Simulation summary

At the r²SCAN level, an O atom (bonded to 1 In, 1 Ga and 1 Zn; 3.70 Å from the defect) at an O vacancy holding one H (charge +1; as H on metal; the missing O was bonded to 3 In; nearest metals In at 2.1 Å, In at 2.2 Å, In at 2.6 Å, Zn at 3.3 Å and Zn at 3.5 Å) in amorphous indium gallium zinc oxide with an atomic ratio of In:Ga:Zn = 3:1:2 (remark: such values missed their lab check; a learned potential made the glass) shows an oxygen-17 quadrupolar coupling C_Q of 3.74 MHz and an EFG asymmetry parameter η of 0.66.
At the r²SCAN level, silicon dangling bond backed by one germanium, one oxygen and one silicon atom near the interface of HfO2/SiO2 on Si0.75Ge0.25(001) strained to the silicon lattice (0.6 Å into the Si0.75Ge0.25 from interface 1, the upper (001) face of Si0.75Ge0.25 against SiO2, total charge -1, reaction: Si-H + H in a bond of the channel → bare Si + H2) (remark: one path at one site in one model; the bonds that change differ from those named; an end point may not be fully relaxed; more than one step, with one saddle converged; the same calculation in HSE06 missed its lab check) shows an energy of the transition state relative to the neutral dangling bond alone, H2 in the gas and an electron at the conduction edge of Si0.75Ge0.25 of 1.13 eV.